ZrHf₂C₃ in P-3m1
functional: MACE-MPA-0 (machine-learned potential)
ΔHf: -1.0 eV atom⁻¹